Formula  Symmetry  Theory  Result
LaLu<sub>5</sub>Bi<sub>2</sub>O<sub>6</sub>  Cm  r2SCAN  density 9.854 g/cm³; mean distance to the nearest neighbour 2.340 Å; lattice constant a 12.78 Å; lattice constant b 3.845 Å; lattice constant c 11.55 Å; β of the conventional cell 115.0 °
In4P2BiSb  P-4m2  r2SCAN  density 5.714 g/cm³; mean distance to the nearest neighbour 2.672 Å; lattice constant a 4.430 Å; lattice constant c 12.62 Å; mean distance from the In site to its first shell of neighbours 2.679 Å
Rb<sub>2</sub>TaNbO<sub>6</sub>  R3m  PBEsol  density 6.780 g/cm³; mean distance to the nearest neighbour 2.099 Å; lattice constant a 5.718 Å; lattice constant c 14.03 Å; mean distance from the Rb site to its 12 nearest neighbours 2.862 Å
NbV<sub>3</sub>W<sub>2</sub>  P3m1  r2SCAN  density 11.38 g/cm³; mean distance to the nearest neighbour 2.663 Å; lattice constant a 4.356 Å; lattice constant c 5.446 Å; mean distance from V to its 14 nearest neighbours 2.860 Å; mean distance from Nb to its 14 nearest neighbours 2.876 Å